Computed values

η-Co2Mo4C / DFT-r2SCAN / logarithmic derivative of the magnetic moment with respect to volume: 2.22 / incompressibility K: 284 GPa
InAuGd [P-62m] / DFT-r2SCAN / logarithmic derivative of the magnetic moment with respect to volume: 0.05 / incompressibility K: 90.1 GPa
Ba7As3 [P63mc] / r2SCAN+rVV10 / logarithmic derivative of the magnetic moment with respect to volume: 0.28 / incompressibility K: 19.4 GPa
MoNbS4 [P-6m2] / r2SCAN+rVV10 / logarithmic derivative of the magnetic moment with respect to volume: 1.29 / incompressibility K: 36.8 GPa
Al2Ir2FeTi2Mg [P-4m2] / DFT-r2SCAN / logarithmic derivative of the magnetic moment with respect to volume: 2.73 / incompressibility K: 165 GPa
Ru2Zn6Ga [C2/m] / DFT-r2SCAN / logarithmic derivative of the magnetic moment with respect to volume: 3.37 / incompressibility K: 136 GPa
Ba5Sr4In4 [I4/m] / DFT-r2SCAN / logarithmic derivative of the magnetic moment with respect to volume: 1.62 / incompressibility K: 18.4 GPa
La2NiIr3Si4 [P-4m2] / DFT-r2SCAN / logarithmic derivative of the magnetic moment with respect to volume: 3.00 / incompressibility K: 161 GPa
La4NiFe3O12 [P-1] / r2SCAN+U / logarithmic derivative of the magnetic moment with respect to volume: 0.14 / incompressibility K: 165 GPa
AlFe6V [P4/mmm] / DFT-r2SCAN / logarithmic derivative of the magnetic moment with respect to volume: 0.88 / incompressibility K: 153 GPa
GaIr6Ti5 [Immm] / DFT-r2SCAN / logarithmic derivative of the magnetic moment with respect to volume: 0.87 / incompressibility K: 246 GPa
Ba5Pt2In [I4/mcm] / DFT-r2SCAN / logarithmic derivative of the magnetic moment with respect to volume: 0.79 / incompressibility K: 26.7 GPa
ScTaGe [P4/nmm] / DFT-r2SCAN / logarithmic derivative of the magnetic moment with respect to volume: 0.53 / incompressibility K: 127 GPa
VMgB4 [P6/mmm] / DFT-r2SCAN / logarithmic derivative of the magnetic moment with respect to volume: 2.60 / incompressibility K: 188 GPa
MoSi2-type Al2Fe [I4/mmm] / DFT-r2SCAN / logarithmic derivative of the magnetic moment with respect to volume: 6.80 / incompressibility K: 125 GPa
Ba2MgRuO6 [Fm-3m] / DFT-r2SCAN / logarithmic derivative of the magnetic moment with respect to volume: 0.07 / incompressibility K: 134 GPa
Ag2Ca3Ba2 [C2/m] / DFT-r2SCAN / logarithmic derivative of the magnetic moment with respect to volume: -0.24 / incompressibility K: 18.8 GPa
GaFeMn [I4mm] / DFT-r2SCAN / logarithmic derivative of the magnetic moment with respect to volume: 0.81 / incompressibility K: 106 GPa
Ir5RuV6 [Cmmm] / DFT-r2SCAN / logarithmic derivative of the magnetic moment with respect to volume: 5.59 / incompressibility K: 267 GPa
Sc4CoNi3 [P4/mmm] / DFT-r2SCAN / logarithmic derivative of the magnetic moment with respect to volume: 2.08 / incompressibility K: 111 GPa
RhTi6Ge2 [P-62m] / DFT-r2SCAN / logarithmic derivative of the magnetic moment with respect to volume: 3.68 / incompressibility K: 135 GPa
V12Si3P [Pmmm] / DFT-r2SCAN / logarithmic derivative of the magnetic moment with respect to volume: -0.98 / incompressibility K: 209 GPa
Ni9Mg2Ca [R-3m] / DFT-r2SCAN / logarithmic derivative of the magnetic moment with respect to volume: 1.57 / incompressibility K: 136 GPa
Sn2Co2Th [P4/nmm] / DFT-r2SCAN / logarithmic derivative of the magnetic moment with respect to volume: 2.14 / incompressibility K: 103 GPa